DFT-LDA predicts that In substituting for Pb in PbZnS2 [R-3m] (under -4.5% of biaxial strain in the (0001) plane (on the ordered crystal's own axes), 1 in 8) (remark: doubtful: the moment doesn't fit the electron count, so bands are partly filled on this k-mesh) has a total spin magnetic moment of the cell of 0.607 Bohr magnetons and a largest atomic spin magnetic moment of 0.093 Bohr magnetons.
DFT (r2SCAN) gives a neutral vacant titanium site (Va_Ti) in Te4TiZn [P2/m] (24 atoms per supercell) a DOS within ~0.4 eV of EF of 0.413 states/eV per atom.
DFT (PBEsol) gives the (100) surface of ZnSO4 [I-4] (5.0 Å film) (remark: doubtful: it includes the strain energy of another functional's geometry) a surface energy σ of 0.37 J m⁻².
DFT-LDA predicts that ordered InP0.8As0.2(11-20) surface [R3m] (slab thickness = 6.4 Å) has a theoretical lowest direct bandgap of 0.826 eV.
DFT (PBEsol) gives the (001) surface of AlN [Fm-3m] (4.0 Å film) an electron affinity of 1.98 eV. Experiment gives AlN (wurtzite, P63mc) an electron affinity of 1.9 eV (298 K).
DFT (r2SCAN) gives a 2D sheet of ordered Mg0.5Cd0.5I2 an electron affinity of 3.74 eV.
DFT-LDA predicts that CaH4Mg(1 0 0) surface [P21/m] (slab thickness = 17.3 Å) has a surface energy σ of 1.12 J m⁻².
DFT (r2SCAN) predicts that B2HfTa(1 1 0) surface [P4/mmm] (slab thickness = 9.3 Å) has a WF of 5.02 eV.
RPBE+D3 predicts that the (11-20) surface of wurtzite GaP [P63mc] (3.8 Å film) has an electron affinity of 3.52 eV. Experimentally, GaP (F-43m) has an electron affinity of 4 eV (300 K).
optB88-vdW gives FeNi4(1 0 0) surface [C2/m] (slab thickness = 7.2 Å) a DOS within ~0.2 eV of EF of 1.440 states/eV per atom, a DOS spin polarization near EF of -77.07 % and a largest atomic spin magnetic moment of 2.831 Bohr magnetons.
DFT (PBEsol) gives RuO2 [P42/mnm] a ΔEf of -1.16 eV/atom. Experiment gives it a formation enthalpy of -305 kJ/mol.
DFT-LDA predicts that a 2D sheet of 1T-ferrous chloride [P-3m1] (1L nanosheet) has a cleaving energy of 0.16 J m⁻².
HSE06@PBE predicts that the (001) surface of NaH [Fm-3m] (7.2 Å film) has a theoretical lowest direct bandgap of 5.229 eV.
PBE+D3(BJ) predicts that a 2D sheet of ordered Sb2S2.5Se0.5 [Cm] (1L nanosheet) has a theoretical lowest direct bandgap of 0.976 eV.
DFT (PBEsol) predicts that CdFeMg6O8 [P4/mmm] (remark: doubtful) has a DOS within ~0.4 eV of EF of 0.199 states/eV per atom and a DOS spin polarization near EF of -93.78 %.
DFT (PBEsol) predicts that Ge2Sn(11-20) surface [P-3m1] (8.4 Å film with H-terminated surfaces) has a valence band maximum below the vacuum level of 4.49 eV.